{"formula": "Σ5 (430)/(100)[001] asymmetric tilt grain boundary in diamond-cubic C", "xc": "GGA-PBEsol", "remark": "from thin grains and few k-points, so it can be tenths of an eV off", "highest occupied state energy referenced to the bulk valence-band maximum [eV]": -0.24, "lowest unoccupied level relative to the bulk CBM [eV]": -0.44}
{"formula": "(312) twin boundary in rutile SnO2", "xc": "r²SCAN", "remark": "from thin grains and few k-points, so it can be tenths of an eV off; the two grains' band edges are offset, which narrows the gap; a lower structure may exist; may depend on the cell's size", "highest occupied state energy referenced to the bulk valence-band maximum [eV]": 0.49, "lowest unoccupied level relative to the bulk CBM [eV]": -0.26}